Relaxed structures from a DFT study of these cases:
- the reaction Hf(OiPr)2* + F* + iPrOH(g) → Hf(OiPr)3* + HF(g) at a top Hf atom (originally bonded to 6 F; already out on the surface, 6.3 Å from its lattice site) on fluorinated monoclinic HfO2(-111), with 18.3 F per nm²
- the reaction Hf(OiPr)3* + F* → Hf vacancy + HfF(OiPr)3(g) at a top Hf atom (originally bonded to 6 F; already out on the surface, 6.3 Å from its lattice site) on fluorinated monoclinic HfO2(-111), with 18.3 F per nm²
- the reaction Hf* + 4 F* → Hf vacancy + HfF4(g) at a top Hf atom (originally bonded to 6 F; already out on the surface, 6.3 Å from its lattice site) on fluorinated monoclinic HfO2(-111), with 18.3 F per nm²
- the reaction Hf* + 4 F* + 3 iPrOH(g) → Hf vacancy + HfF(OiPr)3(g) + 3 HF(g) at a top Hf atom (originally bonded to 6 F; already out on the surface, 6.3 Å from its lattice site) on fluorinated monoclinic HfO2(-111), with 18.3 F per nm²
- a top Hf atom (originally bonded to 6 F; already out on the surface, 6.3 Å from its lattice site) carrying 2 OiPr (the surface has 2 F fewer) on fluorinated monoclinic HfO2(-111), with 18.3 F per nm²
- a top Hf atom (originally bonded to 6 F; already out on the surface, 6.3 Å from its lattice site) carrying 3 OiPr (the surface has 3 F fewer) on fluorinated monoclinic HfO2(-111), with 18.3 F per nm²

They can include metastable forms and reference structures, such as a clean host or a free molecule. Learned potentials proposed many of the starting structures, and made any amorphous part.

A slab (C9F45H21Hf36O51), relaxed in r2SCAN+rVV10 with the first 48 atoms held:
162
Lattice="11.8704 0 0 -4.9449 11.0328 0 0 0 30" pbc="T T F"
F 9.338 1.95 6.002
F 3.736 5.632 6
F -1.868 9.308 6
F 6.496 1.331 6.55
F 0.893 5.012 6.549
F 7.156 8.689 6.55
F 2.478 2.904 6.79
F 8.741 6.584 6.793
F 3.136 10.257 6.793
F -0.059 2.375 6.91
F 6.208 6.051 6.912
F 0.603 9.726 6.913
F 7.902 3.656 7.112
F 2.297 7.333 7.113
F -3.308 11.009 7.113
F 10.588 0.273 7.436
F 4.982 3.952 7.436
F -0.624 7.63 7.437
O 4.238 0.622 7.831
Hf 9.644 2.478 7.787
O -1.368 4.301 7.831
Hf 4.039 6.155 7.787
O 4.898 7.978 7.832
Hf -1.566 9.832 7.787
Hf 6.326 0.195 8.047
Hf 0.721 3.875 8.045
Hf 6.986 7.552 8.046
Hf 3.796 2.488 8.232
Hf -1.809 6.166 8.234
Hf 4.457 9.844 8.233
F 8.348 0.873 8.5
F 2.743 4.551 8.499
F -2.862 8.229 8.502
Hf 0.484 0.349 8.714
Hf 6.749 4.027 8.713
Hf 1.143 7.705 8.713
F 1.806 2.053 8.871
O 5.873 2.157 8.941
F 8.072 5.729 8.873
O 0.267 5.835 8.941
F 2.467 9.407 8.875
O 6.533 9.512 8.942
O -0.677 2.062 9.205
O 5.588 5.74 9.205
O -0.017 9.419 9.206
O 8.494 3.226 9.455
O 2.889 6.904 9.455
O -2.716 10.583 9.456
O 3.792 2.897 10.182
O -1.789 6.582 10.185
O 4.486 10.302 10.164
O 6.602 0.191 10.484
O 1.011 3.873 10.525
O 7.271 7.566 10.502
O 0.219 0.268 10.807
O 6.476 3.944 10.817
O 0.879 7.615 10.823
Hf 5.48 1.982 11.104
Hf -0.113 5.657 11.117
Hf 6.16 9.338 11.112
Hf -0.279 2.307 11.249
O 4.854 7.788 11.202
O 4.202 0.414 11.262
O -1.384 4.084 11.276
Hf 5.974 6.006 11.298
Hf 0.375 9.68 11.312
Hf 8.537 3.506 11.516
O 4.011 5.371 11.549
Hf 2.936 7.17 11.475
Hf -2.673 10.829 11.515
O 9.664 1.697 11.615
O -1.567 9.035 11.56
Hf 8.381 0.105 11.718
Hf -2.85 7.47 11.75
Hf 2.796 3.765 11.784
O 8.023 5.548 11.986
O 2.435 9.222 12.006
O 1.736 1.829 12.083
O 7.23 1.892 12.282
O -3.964 9.282 12.332
O 1.629 5.604 12.357
O 5.097 10.17 12.647
O 4.479 2.849 12.677
O -1.154 6.482 12.696
F -0.194 2.647 13.329
O 5.984 6.362 13.322
O 0.45 9.99 13.374
O 8.685 3.673 13.583
O 3.239 7.369 13.567
O -2.276 10.998 13.613
O 8.033 0.014 13.904
O 2.393 3.665 13.903
O -3.217 7.342 13.864
Hf 7.633 5.394 14.083
Hf 2.16 9.145 14.104
Hf 1.469 1.671 14.185
F 0.738 7.443 14.21
O 0.186 0.126 14.274
Hf 7.654 2.099 14.404
O 6.435 3.766 14.546
Hf 2.092 5.702 14.462
F 5.575 1.325 14.581
F 6.22 8.755 14.551
Hf -3.546 9.366 14.593
F 0.003 5.061 14.677
Hf -1.294 6.874 14.693
Hf 5.182 10.781 14.655
F 9.72 1.703 14.792
Hf 4.486 3.374 14.766
O 4.058 5.314 14.898
O -1.479 8.83 14.974
Hf 4.885 7.129 15.102
Hf -0.698 10.704 15.105
F 3.261 1.728 15.274
F 3.96 9.149 15.261
F 9.248 5.471 15.409
F 6.658 6.187 15.714
F 1.141 9.707 15.744
F 0.592 2.58 15.842
F 2.567 7.238 15.811
F -2.804 10.78 15.938
F 7.546 1.629 16.25
F 1.888 4.815 16.274
F 8.033 8.464 16.261
F 5.588 10.675 16.518
O -0.526 6.406 16.644
F 4.732 3.223 16.655
Hf -0.112 4.299 16.916
F 4.466 0.059 16.951
F 4.908 7.387 16.973
H -1.042 8.303 17.288
O 10.071 3.567 17.363
H 7.479 3.901 17.423
C -0.742 7.362 17.756
H 1.352 7.884 17.825
H 8.987 1.929 17.874
H 2.715 2.307 17.943
H -2.784 6.716 18.043
C 9.2 2.913 18.293
C 7.908 3.701 18.405
C 0.558 7.562 18.497
O 0.733 4.062 18.566
H 3.356 4.655 18.618
C -1.873 6.863 18.625
H 1.322 1.507 18.709
C 2.173 2.169 18.881
H 8.076 4.653 18.913
H 7.169 3.13 18.968
H 0.864 6.636 18.987
H -1.601 5.921 19.112
H 0.42 8.329 19.26
C 1.725 3.509 19.436
H -2.084 7.597 19.404
H 10.8 2.146 19.53
H 2.853 1.679 19.579
C 9.89 2.74 19.632
C 2.877 4.484 19.584
H 2.54 5.439 19.988
H 10.154 3.707 20.068
H 9.22 2.223 20.322
H 3.624 4.07 20.265
H 1.229 3.364 20.404

A slab (C9F45H21Hf36O51), relaxed in r2SCAN+rVV10 with the first 48 atoms held:
162
Lattice="11.8704 0 0 -4.9449 11.0328 0 0 0 30" pbc="T T F"
F 9.338 1.95 6.002
F 3.736 5.632 6
F -1.868 9.308 6
F 6.496 1.331 6.55
F 0.893 5.012 6.549
F 7.156 8.689 6.55
F 2.478 2.904 6.79
F 8.741 6.584 6.793
F 3.136 10.257 6.793
F -0.059 2.375 6.91
F 6.208 6.051 6.912
F 0.603 9.726 6.913
F 7.902 3.656 7.112
F 2.297 7.333 7.113
F -3.308 11.009 7.113
F 10.588 0.273 7.436
F 4.982 3.952 7.436
F -0.624 7.63 7.437
O 4.238 0.622 7.831
Hf 9.644 2.478 7.787
O -1.368 4.301 7.831
Hf 4.039 6.155 7.787
O 4.898 7.978 7.832
Hf -1.566 9.832 7.787
Hf 6.326 0.195 8.047
Hf 0.721 3.875 8.045
Hf 6.986 7.552 8.046
Hf 3.796 2.488 8.232
Hf -1.809 6.166 8.234
Hf 4.457 9.844 8.233
F 8.348 0.873 8.5
F 2.743 4.551 8.499
F -2.862 8.229 8.502
Hf 0.484 0.349 8.714
Hf 6.749 4.027 8.713
Hf 1.143 7.705 8.713
F 1.806 2.053 8.871
O 5.873 2.157 8.941
F 8.072 5.729 8.873
O 0.267 5.835 8.941
F 2.467 9.407 8.875
O 6.533 9.512 8.942
O -0.677 2.062 9.205
O 5.588 5.74 9.205
O -0.017 9.419 9.206
O 8.494 3.226 9.455
O 2.889 6.904 9.455
O -2.716 10.583 9.456
O 3.789 2.898 10.187
O -1.787 6.582 10.176
O 4.48 10.295 10.162
O 6.589 0.192 10.483
O 1.011 3.867 10.521
O 7.267 7.556 10.485
O 0.216 0.265 10.796
O 6.478 3.943 10.815
O 0.881 7.617 10.823
Hf 5.473 1.997 11.116
Hf -0.091 5.657 11.139
Hf 6.143 9.321 11.079
Hf -0.267 2.313 11.242
O 4.858 7.777 11.224
O 4.2 0.415 11.301
O -1.38 4.091 11.288
Hf 5.973 5.996 11.298
Hf 0.379 9.668 11.291
Hf 8.542 3.503 11.517
O 4.029 5.352 11.537
Hf 2.928 7.13 11.505
Hf -2.674 10.856 11.487
O 9.663 1.697 11.596
O -1.58 9.056 11.563
Hf 8.367 0.125 11.709
Hf -2.828 7.446 11.725
Hf 2.784 3.773 11.816
O 8.014 5.541 12.001
O 2.452 9.219 11.998
O 1.746 1.826 12.056
O 7.233 1.902 12.274
O 1.65 5.588 12.349
O -3.966 9.282 12.281
O 5.113 10.197 12.631
O 4.471 2.827 12.703
O -1.155 6.548 12.662
F -0.222 2.633 13.317
O 5.956 6.322 13.343
O 0.462 9.949 13.342
O 8.703 3.662 13.597
O 3.294 7.384 13.582
O -2.337 10.949 13.737
O 8.047 0.035 13.886
O 2.392 3.647 13.947
O -3.272 7.318 13.865
Hf 7.639 5.369 14.105
Hf 2.196 9.125 14.075
Hf 1.421 1.739 14.235
F 0.827 7.475 14.212
O 0.213 0.072 14.29
Hf 7.69 2.105 14.44
F 6.215 8.707 14.447
Hf -3.545 9.32 14.38
O 6.428 3.751 14.524
F -0.011 5.132 14.49
F 5.642 1.291 14.632
Hf 5.206 10.749 14.593
Hf 1.989 5.614 14.723
Hf -1.257 6.84 14.718
F 9.764 1.653 14.81
Hf 4.484 3.332 14.805
O -1.581 8.854 14.913
O 4.063 5.257 15
Hf 4.864 7.078 15.038
Hf -0.633 10.655 15.003
F 3.956 9.18 15.232
F 3.275 1.605 15.274
F 9.271 5.476 15.434
F 6.657 6.175 15.728
F 1.182 9.8 15.723
F 0.684 2.248 15.893
F 2.77 7.184 15.908
F 7.672 1.853 16.322
F -3.991 9.198 16.293
F 1.777 4.756 16.382
F -0.31 6.853 16.389
F 5.603 10.535 16.537
F 4.797 3.046 16.656
F 5.303 7.879 16.817
F -1.056 10.695 16.848
H -2.878 7.222 17.322
H 2.969 10.372 17.834
H 1.895 1.211 17.936
Hf 6.52 9.284 18.148
H 7.833 5.185 18.151
H -0.395 2.142 18.259
H 2.647 8.678 18.275
H -2.286 5.103 18.441
C -3.088 7.108 18.404
O -4.3 10.791 18.612
C 8.663 5.625 18.707
O 7.554 7.746 18.676
C 2.703 9.699 18.656
C 1.323 0.977 18.843
H -1.008 7.298 18.949
H -1.892 8.832 18.89
H 1.715 9.989 19.018
C 0.312 2.084 19.087
H 0.817 3.048 19.172
C -1.962 7.779 19.169
O 4.987 9.344 19.272
H 9.112 0.861 19.444
H 3.016 0.022 19.778
H 8.473 5.478 19.772
C 3.745 9.807 19.759
C 2.293 0.809 19.997
H -0.239 1.891 20.01
H 2.838 1.739 20.171
H -2.156 7.715 20.242
C 8.836 0.197 20.267
H 3.458 9.151 20.591
H 7.898 0.553 20.697
H 1.751 0.544 20.907
H 9.614 0.252 21.03

A slab (C9F45H21Hf36O51), relaxed in r2SCAN+rVV10 with the first 48 atoms held:
162
Lattice="11.8704 0 0 -4.9449 11.0328 0 0 0 30" pbc="T T F"
F 9.338 1.95 6.002
F 3.736 5.632 6
F -1.868 9.308 6
F 6.496 1.331 6.55
F 0.893 5.012 6.549
F 7.156 8.689 6.55
F 2.478 2.904 6.79
F 8.741 6.584 6.793
F 3.136 10.257 6.793
F -0.059 2.375 6.91
F 6.208 6.051 6.912
F 0.603 9.726 6.913
F 7.902 3.656 7.112
F 2.297 7.333 7.113
F -3.308 11.009 7.113
F 10.588 0.273 7.436
F 4.982 3.952 7.436
F -0.624 7.63 7.437
O 4.238 0.622 7.831
Hf 9.644 2.478 7.787
O -1.368 4.301 7.831
Hf 4.039 6.155 7.787
O 4.898 7.978 7.832
Hf -1.566 9.832 7.787
Hf 6.326 0.195 8.047
Hf 0.721 3.875 8.045
Hf 6.986 7.552 8.046
Hf 3.796 2.488 8.232
Hf -1.809 6.166 8.234
Hf 4.457 9.844 8.233
F 8.348 0.873 8.5
F 2.743 4.551 8.499
F -2.862 8.229 8.502
Hf 0.484 0.349 8.714
Hf 6.749 4.027 8.713
Hf 1.143 7.705 8.713
F 1.806 2.053 8.871
O 5.873 2.157 8.941
F 8.072 5.729 8.873
O 0.267 5.835 8.941
F 2.467 9.407 8.875
O 6.533 9.512 8.942
O -0.677 2.062 9.205
O 5.588 5.74 9.205
O -0.017 9.419 9.206
O 8.494 3.226 9.455
O 2.889 6.904 9.455
O -2.716 10.583 9.456
O 3.791 2.896 10.182
O -1.789 6.578 10.191
O 4.486 10.303 10.159
O 6.599 0.193 10.479
O 1.012 3.874 10.531
O 7.271 7.563 10.504
O 0.218 0.266 10.806
O 6.477 3.945 10.818
O 0.879 7.614 10.824
Hf 5.481 1.982 11.102
Hf -0.115 5.66 11.129
Hf 6.158 9.337 11.109
Hf -0.277 2.308 11.249
O 4.852 7.788 11.208
O 4.204 0.413 11.263
O -1.382 4.087 11.286
Hf 5.974 6.006 11.301
Hf 0.372 9.679 11.307
Hf 8.537 3.508 11.517
O 4.008 5.37 11.548
Hf 2.935 7.167 11.478
Hf -2.673 10.823 11.509
O 9.664 1.702 11.608
O -1.568 9.031 11.551
Hf 8.382 0.112 11.71
Hf 2.796 3.763 11.786
Hf -2.847 7.467 11.759
O 8.027 5.549 11.99
O 2.432 9.229 11.999
O 1.743 1.82 12.076
O 7.232 1.894 12.28
O -3.965 9.275 12.328
O 1.629 5.605 12.367
O 5.088 10.181 12.631
O 4.482 2.844 12.676
O -1.143 6.497 12.721
F -0.185 2.638 13.326
O 5.98 6.35 13.321
O 0.428 9.961 13.375
O 8.686 3.674 13.586
O 3.219 7.375 13.574
O -2.269 10.98 13.606
O 8.029 0.016 13.898
O 2.391 3.65 13.901
O -3.215 7.342 13.881
Hf 7.627 5.394 14.085
Hf 2.157 9.155 14.087
O 0.181 0.113 14.247
Hf 1.479 1.648 14.174
F 0.747 7.436 14.292
Hf 7.662 2.1 14.41
O 6.438 3.76 14.549
Hf 2.094 5.686 14.473
F 6.176 8.742 14.483
F 5.588 1.312 14.593
Hf -3.564 9.363 14.579
Hf 5.177 10.77 14.645
F 0.002 5.04 14.672
Hf -1.29 6.864 14.733
F 9.731 1.696 14.77
Hf 4.491 3.364 14.762
O 4.067 5.301 14.876
O -1.501 8.816 15.033
Hf 4.871 7.128 15.121
Hf -0.706 10.69 15.112
F 3.272 1.716 15.265
F 3.94 9.152 15.272
F 9.233 5.475 15.424
F 6.651 6.184 15.715
F 1.16 9.742 15.735
F 0.579 2.518 15.835
F 2.636 7.173 15.849
F -2.821 10.797 15.919
F 7.864 8.558 16.249
F 7.588 1.663 16.265
F 1.892 4.767 16.268
F 5.593 10.673 16.504
F 4.734 3.219 16.654
O -0.509 6.315 16.675
Hf -0.108 4.215 16.9
F 4.447 0.037 16.962
F 4.947 7.418 16.985
H 7.408 4.019 17.288
O 10.035 3.592 17.368
H -1.795 8.669 17.596
H 0.734 8.53 17.737
H -2.769 7.201 17.806
H 2.781 2.249 17.925
C -0.636 6.898 18.03
H 8.81 2.132 18.073
H 1.514 7.016 18.228
C -1.884 7.735 18.151
C 9.087 3.152 18.345
C 7.862 4.042 18.278
C 0.633 7.644 18.364
O 0.753 3.948 18.541
H 8.123 5.076 18.521
H 3.351 4.636 18.561
H 1.428 1.417 18.728
H -0.735 6.033 18.704
C 2.259 2.11 18.874
H 7.105 3.699 18.986
H -2.038 7.996 19.2
C 1.769 3.443 19.409
H 0.597 7.972 19.405
C 2.881 4.468 19.532
H 2.967 1.657 19.57
H 10.609 2.51 19.741
C 9.725 3.149 19.722
H 2.497 5.416 19.911
H -1.847 4.159 20.017
H 3.646 4.106 20.221
H 1.288 3.298 20.385
H 9.011 2.774 20.457

A slab (C9F45H21Hf36O51), relaxed in r2SCAN+rVV10 with the first 48 atoms held:
162
Lattice="11.8704 0 0 -4.9449 11.0328 0 0 0 30" pbc="T T F"
F 9.338 1.95 6.002
F 3.736 5.632 6
F -1.868 9.308 6
F 6.496 1.331 6.55
F 0.893 5.012 6.549
F 7.156 8.689 6.55
F 2.478 2.904 6.79
F 8.741 6.584 6.793
F 3.136 10.257 6.793
F -0.059 2.375 6.91
F 6.208 6.051 6.912
F 0.603 9.726 6.913
F 7.902 3.656 7.112
F 2.297 7.333 7.113
F -3.308 11.009 7.113
F 10.588 0.273 7.436
F 4.982 3.952 7.436
F -0.624 7.63 7.437
O 4.238 0.622 7.831
Hf 9.644 2.478 7.787
O -1.368 4.301 7.831
Hf 4.039 6.155 7.787
O 4.898 7.978 7.832
Hf -1.566 9.832 7.787
Hf 6.326 0.195 8.047
Hf 0.721 3.875 8.045
Hf 6.986 7.552 8.046
Hf 3.796 2.488 8.232
Hf -1.809 6.166 8.234
Hf 4.457 9.844 8.233
F 8.348 0.873 8.5
F 2.743 4.551 8.499
F -2.862 8.229 8.502
Hf 0.484 0.349 8.714
Hf 6.749 4.027 8.713
Hf 1.143 7.705 8.713
F 1.806 2.053 8.871
O 5.873 2.157 8.941
F 8.072 5.729 8.873
O 0.267 5.835 8.941
F 2.467 9.407 8.875
O 6.533 9.512 8.942
O -0.677 2.062 9.205
O 5.588 5.74 9.205
O -0.017 9.419 9.206
O 8.494 3.226 9.455
O 2.889 6.904 9.455
O -2.716 10.583 9.456
O 3.791 2.896 10.183
O -1.789 6.578 10.19
O 4.485 10.303 10.159
O 6.599 0.193 10.479
O 1.013 3.875 10.532
O 7.27 7.563 10.502
O 0.218 0.267 10.805
O 6.477 3.945 10.818
O 0.879 7.614 10.825
Hf 5.482 1.983 11.103
Hf -0.114 5.66 11.129
Hf 6.157 9.336 11.108
Hf -0.277 2.308 11.249
O 4.852 7.787 11.209
O 4.204 0.413 11.262
O -1.383 4.087 11.284
Hf 5.974 6.005 11.3
Hf 0.373 9.679 11.307
Hf 8.538 3.508 11.517
O 4.008 5.369 11.547
Hf 2.935 7.166 11.479
Hf -2.673 10.823 11.508
O 9.665 1.702 11.608
O -1.568 9.031 11.55
Hf 8.381 0.112 11.71
Hf 2.796 3.763 11.788
Hf -2.848 7.467 11.757
O 8.026 5.55 11.99
O 2.431 9.228 12
O 1.745 1.82 12.077
O 7.232 1.895 12.281
O -3.965 9.276 12.324
O 1.629 5.604 12.369
O 5.086 10.178 12.63
O 4.483 2.845 12.679
O -1.144 6.499 12.717
F -0.181 2.643 13.323
O 5.977 6.345 13.323
O 0.43 9.964 13.375
O 8.687 3.675 13.585
O 3.222 7.374 13.576
O -2.268 10.98 13.603
O 8.031 0.017 13.899
O 2.391 3.65 13.906
O -3.216 7.346 13.877
Hf 7.627 5.394 14.085
Hf 2.159 9.155 14.09
O 0.179 0.114 14.23
Hf 1.48 1.646 14.172
F 0.746 7.438 14.284
Hf 7.666 2.101 14.413
Hf 2.092 5.686 14.478
F 6.176 8.741 14.48
F 5.593 1.314 14.599
O 6.442 3.76 14.558
Hf -3.567 9.366 14.575
Hf 5.177 10.771 14.642
F -0.002 5.039 14.662
Hf -1.29 6.872 14.727
F 9.737 1.698 14.764
Hf 4.494 3.365 14.764
O 4.064 5.302 14.887
O -1.504 8.823 15.032
Hf 4.872 7.128 15.121
Hf -0.705 10.693 15.106
F 3.275 1.715 15.26
F 3.942 9.153 15.274
F 9.237 5.481 15.414
F 6.653 6.188 15.715
F 1.161 9.745 15.734
F 0.554 2.511 15.826
F 2.629 7.179 15.848
F -2.837 10.809 15.911
F 7.867 8.557 16.246
F 7.608 1.648 16.266
F 1.876 4.771 16.276
F 5.615 10.667 16.495
F 4.728 3.21 16.656
O -0.504 6.32 16.662
Hf -0.142 4.211 16.869
F 4.437 0.029 16.96
F 4.941 7.411 16.987
O 9.968 3.682 17.367
H -1.814 8.654 17.587
H 7.255 3.461 17.656
H 0.722 8.546 17.734
H -2.769 7.177 17.822
H 2.732 2.28 17.858
H 7.844 5.093 18.04
C -0.631 6.897 18.021
H 8.771 1.428 18.225
H 1.519 7.033 18.202
C -1.885 7.724 18.151
C 7.812 4.056 18.379
C 0.634 7.652 18.352
O 0.666 3.919 18.534
H 1.403 1.398 18.647
C 9.212 3.507 18.576
H 3.261 4.655 18.553
H -0.719 6.031 18.692
C 2.219 2.106 18.805
C 9.246 2.048 18.984
H 10.277 1.713 19.115
H -2.028 7.991 19.199
H 7.265 4.029 19.323
C 1.706 3.413 19.379
H 9.721 4.099 19.35
H 0.603 7.968 19.397
H 2.942 1.65 19.483
C 2.795 4.458 19.52
H 8.716 1.912 19.928
H 2.392 5.389 19.919
H 3.568 4.099 20.202
H 1.237 3.231 20.353
